DFT results

| Crystal | Space group | Method | Excess enthalpy over a mechanical mixture of Amm2 Cd4S2SeTe and Amm2 Hg4S2SeTe [meV per atom] |
|---|---|---|---|
| ordered Cd0.25Hg0.75S0.5Se0.25Te0.25 | Amm2, orthorhombic | GGA-PBEsol | 8.260 |